Calculated properties

Cu (copper) (#225), atomic oxygen adsorbed on the (111) surface, surface: vicinal (557) (no reconstruction), step: type A (close-packed, square microfacet), terrace width: 12.4 Å, coverage: 1 O per 7.6 Å of step, site: terrace-center hcp, coordination: 3 terrace Cu by PBEsol → z − z(unrelaxed terrace) 1.17 Å, shortest O-Cu interatomic distance 1.88 Å